DFT results

harmonic transition-state theory on rev-vdW-DF2 gives the reaction cyclo[CH(O)CHCHCHCHCH]* → C6H6* + O* on Rh(100) (remark: this method missed its lab check on barriers) a log10 of the forward rate coefficient in s⁻¹ at 200 °C of 9.5, a log10 of the forward rate coefficient in s⁻¹ at 300 °C of 10.1, a log10 of the forward rate coefficient in s⁻¹ at 400 °C of 10.6 and a 300 °C reverse rate constant per site at unit coverages, log10(k/s⁻¹) of -1.1.

harmonic transition-state theory on r2SCAN+rVV10//rev-vdW-DF2 gives the elementary step BH3* → BH2* + H* on N(CH3)2-covered Mo(110) with 2.7 preadsorbed N(CH3)2 per nm² (1.12 nm² cell) (remark: the same calculation in rev-vdW-DF2 missed its lab check on clean surfaces' barriers) a log10 of the forward rate coefficient in s⁻¹ at 200 °C of 11.2, a log10 of the forward rate coefficient in s⁻¹ at 300 °C of 11.6, a log10 of the forward rate coefficient in s⁻¹ at 400 °C of 11.9 and a 300 °C reverse rate constant per site at unit coverages, log10(k/s⁻¹) of 7.4.

harmonic transition-state theory on rev-vdW-DF2 gives the surface step Si3H8* + F* → SiH3SiH2SiH2* + HF* on the Mo/Si-terminated (110) surface of tetragonal MoSi2 (remark: this method missed its lab check on barriers; an adsorbate has partly split) a 200 °C forward rate constant per site at unit coverages, log10(k/s⁻¹) of 0.8, a 300 °C forward rate constant per site at unit coverages, log10(k/s⁻¹) of 3.0 and a 400 °C forward rate constant per site at unit coverages, log10(k/s⁻¹) of 4.5.

harmonic transition-state theory on rev-vdW-DF2 predicts that NH3* → NH2* + H* on Ir(100) (remark: this method missed its lab check on barriers) has a log10 of the forward rate coefficient in s⁻¹ at 200 °C of 2.3, a log10 of the forward rate coefficient in s⁻¹ at 300 °C of 4.0, a log10 of the forward rate coefficient in s⁻¹ at 400 °C of 5.2, a 300 °C reverse rate constant per site at unit coverages, log10(k/s⁻¹) of 1.1 and a common logarithm of the reaction probability per molecule striking the surface from the gas at 300 °C of -0.3.

harmonic transition-state theory on rev-vdW-DF2 gives the elementary step Hf(NH2)Br3* → Hf(NH)Br3* + H* at the Hf/N-terminated (100) surface of HfN (remark: this method missed its lab check on barriers) a log10 of the forward rate coefficient in s⁻¹ at 200 °C of 0.1, a log10 of the forward rate coefficient in s⁻¹ at 300 °C of 2.4, a log10 of the forward rate coefficient in s⁻¹ at 400 °C of 4.0 and a 300 °C reverse rate constant per site at unit coverages, log10(k/s⁻¹) of -1.5.

harmonic transition-state theory on optB88-vdW//rev-vdW-DF2 gives HCOOH* dissociating to COOH* + H* on Ru(0001) at 1.3 chd/nm² (1.59 nm² cell, chd: 1,3-cyclohexadiene) (remark: the same calculation in rev-vdW-DF2 missed its lab check on clean surfaces' barriers; the search may have missed a lower arrangement of the layer) a log10 of the forward rate coefficient in s⁻¹ at 200 °C of 10.5, a log10 of the forward rate coefficient in s⁻¹ at 300 °C of 10.8, a log10 of the forward rate coefficient in s⁻¹ at 400 °C of 11.1 and a 300 °C reverse rate constant per site at unit coverages, log10(k/s⁻¹) of 4.3.

harmonic transition-state theory on r2SCAN+rVV10//rev-vdW-DF2 gives the reaction Ni(dmap)2* → Ni(CH3N(CH3)CH2C(CH3)O)(dmap)* + H* on Al/Ni-terminated NiAl(110) precovered with 7.3 CH3 per nm² (1.64 nm² cell, dmap: 1-dimethylamino-2-propoxide) (remark: the same calculation in rev-vdW-DF2 missed its lab check on clean surfaces' barriers; may be too fast, as any rise to the separated fragments isn't counted) a log10 of the forward rate coefficient in s⁻¹ at 200 °C of 1.8, a log10 of the forward rate coefficient in s⁻¹ at 300 °C of 3.8, a log10 of the forward rate coefficient in s⁻¹ at 400 °C of 5.2 and a log10 of the probability of reaction per impinging gas molecule at 300 °C, provided the layer does not block it of -7.4.

harmonic transition-state theory on r2SCAN+rVV10//rev-vdW-DF2 gives the reaction Ni(CH3CH(CH2)NC(CH3)NCH(CH3)CH3)* → Ni* + CH3CH(CH2)NC(CH3)NCH(CH3)CH3* on Ni/Si-terminated NiSi(010) (axes b < a < c) (remark: the same calculation in rev-vdW-DF2 missed its lab check on barriers; the barrier may be too low, as DFT didn't follow the whole path) a log10 of the forward rate coefficient in s⁻¹ at 200 °C of -1.6, a log10 of the forward rate coefficient in s⁻¹ at 300 °C of 0.9, a log10 of the forward rate coefficient in s⁻¹ at 400 °C of 2.6 and a 300 °C reverse rate constant per site at unit coverages, log10(k/s⁻¹) of 1.1.

harmonic transition-state theory on r2SCAN+rVV10//rev-vdW-DF2 predicts that the reaction Ti(N(CH3)2)3(Cp)* + H* → Ti(N(CH3)2)2(Cp)* + HN(CH3)2* on N/Ti-terminated TiN(100) (remark: the same calculation in rev-vdW-DF2 missed its lab check on barriers) has a 200 °C forward rate constant per site at unit coverages, log10(k/s⁻¹) of -6.3, a 300 °C forward rate constant per site at unit coverages, log10(k/s⁻¹) of -2.9, a 400 °C forward rate constant per site at unit coverages, log10(k/s⁻¹) of -0.5 and a 300 °C reverse rate constant per site at unit coverages, log10(k/s⁻¹) of -16.6.

harmonic transition-state theory on RPBE//rev-vdW-DF2 predicts that the reaction CHN(C)CHCHN* → CHCHN* + CHNC* on Co/Si-terminated CoSi2(110) (remark: the surface itself rearranges; the barrier may be far too high, as the path may not begin at the reactant's lowest pose) has a log10 of the forward rate coefficient in s⁻¹ at 200 °C of 8.9, a log10 of the forward rate coefficient in s⁻¹ at 300 °C of 9.7 and a log10 of the forward rate coefficient in s⁻¹ at 400 °C of 10.3.

harmonic transition-state theory on rev-vdW-DF2 predicts that the reaction SiH2Cl2* → SiH2Cl* + Cl* on Si-terminated C54-TiSi2(111) precovered with 1.7 C6H6 per nm² (1.82 nm² cell) (remark: this method missed its lab check on clean surfaces' barriers; it may split as it lands; the saddle has no imaginary mode on a rigid slab) has a log10 of the forward rate coefficient in s⁻¹ at 200 °C of 10.2, a log10 of the forward rate coefficient in s⁻¹ at 300 °C of 10.7 and a log10 of the forward rate coefficient in s⁻¹ at 400 °C of 11.0.

harmonic transition-state theory on rev-vdW-DF2 predicts that the dissociation of adsorbed SiHBr3 into adsorbed SiHBr2 and adsorbed Br on the Si-terminated (021) surface of ZrSi2 (c < a < b setting) (remark: this method missed its lab check on barriers; the saddle is mainly another motion than the bond's breaking) has a log10 of the forward rate coefficient in s⁻¹ at 200 °C of 11.1, a log10 of the forward rate coefficient in s⁻¹ at 300 °C of 11.4, a log10 of the forward rate coefficient in s⁻¹ at 400 °C of 11.5, a 300 °C reverse rate constant per site at unit coverages, log10(k/s⁻¹) of -3.7 and a common logarithm of the reaction probability per molecule striking the surface from the gas at 300 °C of -1.3.

harmonic transition-state theory on RPBE//rev-vdW-DF2 predicts that CH3CH2CH2CH3(ads) → CH3CH2CH2CH2(ads) + H(ads) on Al/Cu-terminated θ-CuAl2(101) (remark: the reactant is unbound in this method, so this means little) has a log10 of the forward rate coefficient in s⁻¹ at 200 °C of -7.0, a log10 of the forward rate coefficient in s⁻¹ at 300 °C of -3.8 and a log10 of the forward rate coefficient in s⁻¹ at 400 °C of -1.5.

harmonic transition-state theory on RPBE//rev-vdW-DF2 predicts that H2* dissociation to 2 H* on RuAl(100) (Al-terminated, 5.6 I/nm² precoverage) (1.07 nm² cell) (remark: a stray imaginary mode, so a lower structure may lie near) has a log10 of the forward rate coefficient in s⁻¹ at 200 °C of -1.6, a log10 of the forward rate coefficient in s⁻¹ at 300 °C of 0.3 and a log10 of the forward rate coefficient in s⁻¹ at 400 °C of 1.6.

harmonic transition-state theory on r2SCAN+rVV10//rev-vdW-DF2 gives the reaction WOCl4* → WCl4* + O* on Si-terminated tetragonal WSi2(112) precovered with 4.8 CH3 per nm² (1.24 nm² cell) (remark: the same calculation in rev-vdW-DF2 missed its lab check on clean surfaces' barriers; includes a transfer of charge that depends on the cell, and is probably overstated; may be too fast, as any rise to the separated fragments isn't counted) a log10 of the forward rate coefficient in s⁻¹ at 200 °C of 0.7, a log10 of the forward rate coefficient in s⁻¹ at 300 °C of 2.6 and a log10 of the forward rate coefficient in s⁻¹ at 400 °C of 4.0.

harmonic transition-state theory on rev-vdW-DF2 predicts that the reaction CoCp(CO)* → Co(Cp)* + CO* on Co(0001) (remark: this method missed its lab check on barriers) has a log10 of the forward rate coefficient in s⁻¹ at 200 °C of 9.2, a log10 of the forward rate coefficient in s⁻¹ at 300 °C of 9.9, a log10 of the forward rate coefficient in s⁻¹ at 400 °C of 10.4 and a 300 °C reverse rate constant per site at unit coverages, log10(k/s⁻¹) of 10.4.